DFT results

* B1 scandium antimonide: r2SCAN+SOC DOS at EF 0.139 states/eV per atom
* Ga2NP (P3m1), under biaxial strain of -3% in the (0001) plane: WC DOS at EF 0.113 states/eV per atom